Compound  System  Functional  Result
second transition state in the aqueous cleavage of the Sn-N bond of Sn(OH)3-NHSn(OH)3 (a cluster model of the oxidised surface of a nitride of Sn) by HF  3 further explicit waters, etchant at 1 mol/L, a path on which the metal first binds the new group; at this point: Sn-N breaks  B3LYP-D4/C-PCM  Sn-N distance (bond to the leaving group) 3.204 Å; magnitude of the imaginary frequency 119 cm-1
gaseous Sn(NMe2)⁺  singlet, cation of: (dimethylamido)tin  ωB97X-D3(BJ)  Sn-N distance 1.950 Å
gaseous Sn(NHMe)4  -  PBE0-D3(BJ)  Sn-N distance (centre to ligand) 2.019 Å; intrinsic atomic orbital charge on the central Sn 1.51 e; Bader charge on the central Sn 2.17 e
intermediate in the aqueous cleavage of the Sn-N bond of Sn(OH)3-NHSn(OH)3 (a cluster model of the oxidised surface of a nitride of Sn) by HCl  3 further explicit waters, etchant at 1 mol/L, its parts already together, a path on which the metal first binds the new group; at this point: with the bond whole and a new group other than water on the metal  B3LYP-D4/C-PCM  Sn-N distance (bond to the leaving group) 2.241 Å; Sn-Cl distance (new bond) 2.452 Å; angle between the new bond and the bond to the leaving group 90 degrees
gaseous Sn(hmds)⁺  singlet, cation of: (bis(trimethylsilyl)amido)tin  ωB97X-D3(BJ)  Sn-N distance 1.953 Å
gaseous Sn(NEtMe)2⁻  doublet, anion of: bis(ethylmethylamido)tin  ωB97X-D3(BJ)  Sn-N distance (center to ligand) 2.127 Å; N-Sn-N angle 91 degrees
gaseous Sn(NCO)4  name: tetrakis(isocyanato)tin  ωB97X-D3(BJ)  Sn-N distance (center to ligand) 1.973 Å; smallest N-Sn-N angle 109 degrees; largest N-Sn-N angle 110 degrees